otherwise hydrogen-terminated Si(110) surface, reaction BH3(g) → BH2* + H* (dissociative adsorption) at two bonded surface atoms (bare Ge and bare Ge), 1.25 nm² cell by r2SCAN+rVV10 => d(B–Ge) at the TS (bond formed) 2.05 Å, d(H–Ge) at the TS (bond formed) 1.60 Å, d(B–H) at the TS (bond cleaved) 1.78 Å, lower bound on ν_imag at the transition state 429 1/cm